- wurtzite GaN in P63mc, Be on Ga's site next to a vacancy of N, charge +2, atom: Be with 3 N at 1.69 to 1.70 Å, part of the defect: r2SCAN ΔSCF (remark: such values missed their lab check, which had only other elements) Be 1s XPS chemical shift vs. Be on the Ga site (q = -1) 1.28 eV
- h-BN in P6_3/mmc, Be–O defect pair (BeB–ON), at the measured lattice, charge 0, atom: Be with 2 N at 1.53 Å and 1 O at 1.58 Å, part of the defect: r2SCAN ΔSCF (remark: such values missed their lab check, which had only other elements) Be 1s XPS chemical shift vs. Be on the B site (q = -1) 2.48 eV